| Formula | Symmetry | Case | Method | Total magnetic moment per atom [Bohr magnetons per atom] |
|---|---|---|---|---|
| orthorhombic Co3Ga2Ge | Cmmm | +3.6% [100]/[001] shear strain | DFT (PBEsol) | 0.24 |
| Ba2Mn3As2O2 | I-4m2 | - | DFT (r2SCAN) | 0.53 |